- amorphous TiO₂ with 4.1×10¹⁴ OH/cm², reaction O-[C4H12NSi]* + Hf(NMe2)4 → O-Hf(NMe2)3* + [C4H12NSi]NMe2* (Hf(NMe2)4 = tetrakis(dimethylamido)hafnium) at a full inhibitor layer of bis(dimethylamino)dimethylsilane (bound by SiMe2(NMe2)2 + H* → SiC4H12N* + C2H7N; 2.0 per nm²), less one molecule per cell,, 1.46 nm² surface unit cell: HSE06-D3(BJ)//r2SCAN+rVV10 (remark: not checked against measurements; one patch of a glass that a learned potential made) reaction energy (from the separated reactants to the adsorbed products) -1.41 eV
- Rh(C₂H₅)(PF₃)₂(ads) → Rh(C₂H₄)(PF₃)₂(ads) + H(ads) on the Rh(111) surface: r2SCAN+rVV10//rev-vdW-DF2 (remark: this method puts whole depositions too far uphill; the slab's lower magnetic state isn't used) reaction energy (each species adsorbed separately) -0.45 eV
- decomposition of adsorbed SiCl₃CH₂CHCH₂ to adsorbed CH₂CHCH₂ and adsorbed SiCl₃ on Co/Si-terminated CoSi₂(110): r2SCAN+rVV10//rev-vdW-DF2 (remark: not checked against measurements) reaction energy (each species adsorbed separately) -0.46 eV
- reaction CH3C(CH2)C(CH2)(CH3)O* → dmbd* + O* on Ru(10-11), dmbd: 2,3-dimethylbutadiene: rev-vdW-DF2 (remark: not checked against measurements) reaction energy (each species adsorbed separately) -1.16 eV
- methylated amorphous SiO2 (a model of SiOCH), with 2.8 Si-CH3 and 1.4 OH per nm², carrying the product of C-H* + RuO4 → C-(RuO4·H)*, reaction RuO2(OH)(μ-O)* + H2 → RuHO2(μ-O)* + H2O, 1.45 nm² surface unit cell: optB88-vdW//r2SCAN+rVV10 (remark: not checked against measurements; one patch of a glass that a learned potential made; the gaseous product is hardly bound there; the slab may have a lower form) reaction energy (from the separated reactants to the adsorbed products) 0.36 eV
- Mo(C₂H₄)Cl₄(ads) → MoCl₄(ads) + C₂H₄(ads) on Mo(110): r2SCAN+rVV10//rev-vdW-DF2 (remark: this method puts whole depositions too far uphill) reaction energy (each species adsorbed separately) -1.15 eV
- SiBCN glass (H atomic fraction 8%, model stoichiometry Si₂₈B₂₄N₅₄C₈H₁₀), reaction B-C + NH3 → B-NH2 + H-C of one molecule with one B-C bond, local environment of one bond selected as typical: 1.57 Å long, 2 N and 1 C on the attacked B, 2 B and 2 Si on the outgoing C, whose other bonds lie at 108°, 113° and 114° to it: rev-vdW-DF2 on r2SCAN+rVV10 geometries (remark: the same calculation in r2SCAN+rVV10 missed its lab check on reaction energies; the glass is a bond-switching model; this glass's gap and easiest reactions may be those of defects) reaction energy (from the free gas and the empty glass, negative if favourable) 0.32 eV
- clean TiN(100) surface, reaction Ru(EtCp)(dmpd) → Ru(dmpd)* + EtCp* (Ru(EtCp)(dmpd) = (2,4-dimethylpentadienyl)(ethylcyclopentadienyl)ruthenium), 1.16 nm² surface unit cell: RPBE//r2SCAN+rVV10 (remark: not checked against measurements) reaction energy (from the separated reactants to the adsorbed products) 1.91 eV
- the reaction SiH3* → SiH2* + H* on Ni-terminated δ-Ni2Si(100) (axes b < a < c): RPBE//rev-vdW-DF2 (remark: not checked against measurements) reaction energy (each species adsorbed separately) 0.35 eV
- the reaction Al(CH3)2ClF* → Al(CH3)2Cl* + F* on Al-terminated RuAl(100): rev-vdW-DF2 (remark: this method puts whole depositions too far uphill) reaction energy (each species adsorbed separately) 0.22 eV
- amorphous Al₂O₃ with 7.2×10¹⁴ OH/cm², reaction pyrrole → NC4H4* + H* (by N-H scission), 1.11 nm² surface unit cell: rev-vdW-DF2//r2SCAN+rVV10 (remark: not checked against measurements; one patch of a glass that a learned potential made; the slab has a lower form) reaction energy (from the separated reactants to the adsorbed products) 0.57 eV
- amorphous Ta₂O₅ with 4.7×10¹⁴ OH/cm², reaction [C5H7O2]* + Hf(NMe2)4 → NMe2* + [C5H7O2]Hf(NMe2)3* (Hf(NMe2)4 = tetrakis(dimethylamido)hafnium) at a full inhibitor layer of acetylacetone (enol) (bound by Hacac + OH* → C5H7O2* + H2O; 3.1 per nm²), less one molecule per cell,, 1.27 nm² surface unit cell: HSE06-D3(BJ)//r2SCAN+rVV10 (remark: not checked against measurements; one patch of a glass that a learned potential made; other bonds change too; the slab has a lower form) reaction energy (from the separated reactants to the adsorbed products) -2.02 eV